First-principles data

- initially bare Mo(110), then modified (added H: 4.8 per nm²), recoil ejection of MoH from the surface, kick along the outward normal to the group MoH as a whole with ligands that it shared with its neighbours, which has 10 Mo-Mo, 1 Mo-H and 2 H-Mo bonds to the surface and whose Mo lies 1.10 Å below the highest atom, 0.84 nm² cell at 0 K: r2SCAN molecular dynamics (remark: not checked against measurements) est. post-escape outward K.E. of Mo (recoil energy 7.958 eV) 0.09 eV, est. post-escape outward K.E. of Mo (recoil energy 12.36 eV) 4.60 eV